When Ag2ZnGeSe3Te in Amm2 is calculated with r²SCAN, the density of states N(E) averaged over approximately EF ± 0.4 eV is 0.240 states/eV per atom. When a neutral N interstitial defect (N_{i}) in Ru5Rh in No. 187 (supercell of 54 atoms) is calculated with PBEsol, the density of states N(E) averaged over approximately EF ± 0.4 eV is 0.886 states/eV per atom.